[DFT (r2SCAN)] Cs4Fe4I15Te (P1, No. 1) (remark: not the ground state): maximum site-projected spin moment = 3.689 μ_B
[DFT (PBEsol)] Cs2HgK2Sb2 (R-3m, No. 166): C13 = 7.04 GPa, C33 = 30.88 GPa, C44 = 1.89 GPa, Hill-averaged Poisson ratio = 0.341, speed of sound (longitudinal, polycrystalline) = 2.128 km/s, shear sound speed (polycrystalline) = 1.046 km/s
[rVV10] Zr4I4BrCl3 (P1): V/N = 29.2 Å³/atom
[DFT (r2SCAN)] MgLa2Au3Ga4 (P-4m2): unit cell dimension a = 4.375 Å, lattice constant c = 11.03 Å